Computed values

(010)-oriented Nb₂AsP surface (space group Imm2, no. 44), d_slab = 6.8 Å / WC / N(E) within ~0.2 eV of E_F: 0.580 states/eV per atom
Na-Th compound NaTh₃ (space group Pm3̄m, no. 221), (111) facet, d_slab = 5.7 Å / r2SCAN+SOC / N(E) within ~0.2 eV of E_F: 1.528 states/eV per atom
CuSnO2 (space group P4mm), sheet, 3 layers / PBE+D3(BJ) (remark: doubtful: the k-mesh, or the interpolation on it, may be too coarse) / N(E) within ~0.2 eV of E_F: 0.385 states/eV per atom
Ti-Nb-Al compound Ti₂NbAl₃ (space group P3̄m1, no. 164) / DFT-LDA / N(E) within ~0.2 eV of E_F: 0.654 states/eV per atom
Mn-Co-Pd compound Mn₂CoPd (space group P4/mmm, no. 123), (110) facet, d_slab = 4.1 Å / vdW-DF2 / N(E) within ~0.2 eV of E_F: 1.107 states/eV per atom / spin polarization near the Fermi level: -20.82 % / highest spin moment of any atom: 3.797 μB
Ti-Al compound TiAl₂ (space group Cmmm, no. 65), (010) facet, d_slab = 18.1 Å / r²SCAN / N(E) within ~0.2 eV of E_F: 0.428 states/eV per atom
Mg-Li-Sn compound MgLiSn (space group F4̄3m, no. 216), (110) facet, d_slab = 9.0 Å / GGA-PBEsol / N(E) within ~0.2 eV of E_F: 0.572 states/eV per atom
barium nickel phosphide (BaNi₂P₂) (space group I4/mmm, no. 139), (101) facet, d_slab = 11.3 Å / WC / N(E) within ~0.2 eV of E_F: 0.682 states/eV per atom